Calculated properties

a-InGaZnO4 (cooling rate 270 K/ps), In atom (bonded to 6 O; 3.22 Å from the defect) at interstitial H (charge -1; as H on metal; nearest metals Ga at 1.7 Å, Zn at 1.8 Å, Zn at 2.6 Å, In at 3.0 Å and Ga at 3.1 Å)
functional: LAK on r2SCAN geometries
remark: such values missed their lab check, which had only other elements; a learned potential made the glass; usually not the lowest form at this charge
quadrupole coupling C_Q of ¹¹⁵In: -181 MHz